clean W(110) surface, reaction MoOF4 → MoF4* + O* at a full inhibitor layer of aniline (bound by aniline → C6H6N* + ½ H2; 2.7 per nm²), less one molecule per cell,, 1.48 nm² cell / r2SCAN+rVV10 (remark: not checked against measurements) / reaction energy (from the separated reactants to the adsorbed products): -4.78 eV
dimerized (100) face of Si<sub>0.5</sub>Ge<sub>0.5</sub> (2×1 reconstruction, every dimer atom singly H-terminated), reaction MoCl5 → MoCl5* (in which the surface's Si-Ge bond parts), 1.22 nm² cell / optB88-vdW//r2SCAN+rVV10 (remark: not checked against measurements; one random arrangement of the alloy; other bonds change too) / reaction energy (from the separated reactants to the adsorbed products): -0.46 eV
OH-terminated disordered RuO<sub>2</sub> layer on Ru(0001) at 3.8 OH/nm², modelling native ruthenium oxide, reaction HfCpCl3 → Hf(C5H5)Cl2* + Cl* (HfCpCl3 = trichloro(cyclopentadienyl)hafnium), 1.57 nm² cell / r2SCAN+rVV10 (remark: not checked against measurements; one patch of a glass that a learned potential made) / reaction energy (from the separated reactants to the adsorbed products, with the surface annealed): -2.42 eV
non-crystalline Si<sub>3</sub>N<sub>4</sub> with 4.3 surface NH<sub>2</sub> and 4.3 surface NH per square nanometer, reaction N-H* + Mn(EtCp)2 → N-Mn(EtCp)* + EtCpH (Mn(EtCp)2 = bis(ethylcyclopentadienyl)manganese), 1.16 nm² cell / optB88-vdW//r2SCAN+rVV10 (remark: not checked against measurements; its edge-sharing tetrahedra may be unusually reactive; one patch of a glass that a learned potential made; the gas's spin state is unsure; the slab has a lower form) / reaction energy (from the separated reactants to the adsorbed products): -1.42 eV / reaction energy (from the separated reactants to the separated products): -0.48 eV
clean Ru(0001) surface, reaction Ru(EtCp)2 → C14H17Ru* + H* (by C-H scission; Ru(EtCp)2 = bis(ethylcyclopentadienyl)ruthenium) at a full inhibitor layer of (dimethylamino)dimethyl(3,3,3-trifluoropropyl)silane (bound by SiMe2(C2H4CF3)(NMe2) → SiC7H15NF3* + ½ H2; 1.9 per nm²), less one molecule per cell,, 1.57 nm² cell / optB88-vdW//r2SCAN+rVV10 (remark: not checked against measurements) / reaction energy (from the separated reactants to the adsorbed products): -1.26 eV
amorphous HfO<sub>2</sub> surface with 6.7 F atoms per nm², reaction [C4H9S]* + Ru(tmm)(CO)3 → [C4H9S]Ru(tmm)(CO)2* + CO (Ru(tmm)(CO)3 = tricarbonyl(trimethylenemethane)ruthenium) at a full inhibitor layer of butanethiol (bound by BuSH + F* → C4H9S* + HF; 4.2 per nm²), less one molecule per cell,, 1.19 nm² cell / ωB97M-V//r2SCAN+rVV10 (remark: not checked against measurements; one patch of a glass that a learned potential made; the slab has a lower form) / reaction energy (from the separated reactants to the adsorbed products): 0.45 eV
a-InGaZnO<sub>4</sub> with a surface OH coverage of 6.9 per nm², reaction Mo(PhEt)2 → Mo(PhEt)* + PhEt (Mo(PhEt)2 = bis(ethylbenzene)molybdenum), 1.16 nm² cell / r2SCAN+rVV10 (remark: not checked against measurements; one patch of a glass that a learned potential made; the slab has a lower form) / reaction energy (from the separated reactants to the adsorbed products): -0.69 eV / reaction energy (from the separated reactants to the separated products): -0.09 eV / reaction energy (from the separated reactants to the separated products, with the surface annealed): -0.21 eV / desorption energy of the gaseous product: 0.60 eV
amorphous Al2O3 with 7.2 OH per nm², reaction [C8H17O3P]H* + MoO2Cl2 → [C8H17O3P]MoO2Cl* + HCl at a full inhibitor layer of octylphosphonic acid (bound by OctPO3H2 → OctPO3H2*; 4.5 per nm²), 1.11 nm² cell / ωB97M-V//r2SCAN+rVV10 (remark: not checked against measurements; a chelated product may be lower; one patch of a glass that a learned potential made; the reference layer relaxed to a lower form; the slab has a lower form) / reaction energy (from the separated reactants to the separated products): 0.92 eV
SiO<sub>2</sub>(101) (α-cristobalite, 4.9 surface Cl/nm²), reaction Cl* + MoOCl4 → MoOCl5* (bound by one of its O in the place of that Cl), 1.63 nm² cell / optB88-vdW//r2SCAN+rVV10 (remark: not checked against measurements) / reaction energy (from the separated reactants to the adsorbed products): -0.39 eV
NH<sub>2</sub>- and H-passivated Si(100)-(2×1) with one of each on every dimer and the NH<sub>2</sub> groups lined up on a single side of the row, reaction Ru(tmm)(CO)3 → Ru(tmm)(CO)2* + CO (Ru(tmm)(CO)3 = tricarbonyl(trimethylenemethane)ruthenium), 1.18 nm² cell / rev-vdW-DF2//r2SCAN+rVV10 (remark: not checked against measurements) / reaction energy (from the separated reactants to the adsorbed products): 0.47 eV / reaction energy (from the separated reactants to the separated products): 0.65 eV / desorption energy of the gaseous product: 0.18 eV
clean Pt(111) surface, reaction Hf(NMe2)4 → C8H23HfN4* + H* (by C-H scission; Hf(NMe2)4 = tetrakis(dimethylamido)hafnium) at a full inhibitor layer of butanal (bound by butanal → C4H7O* + ½ H2; 5.4 per nm²), 1.67 nm² cell / r2SCAN+rVV10 (remark: not checked against measurements; a product has no bond to the surface, and might desorb; the inhibitors move aside, over an unknown barrier; the reference layer relaxed to a lower form) / reaction energy (from the separated reactants to the adsorbed products): 0.42 eV
TiC(100) (clean surface), reaction Ru(tmm)(CO)3 → C7H5O3Ru* + H* (by C-H scission; Ru(tmm)(CO)3 = tricarbonyl(trimethylenemethane)ruthenium), 1.21 nm² cell / RPBE//r2SCAN+rVV10 (remark: not checked against measurements) / reaction energy (from the separated reactants to the adsorbed products, with the surface annealed): 2.15 eV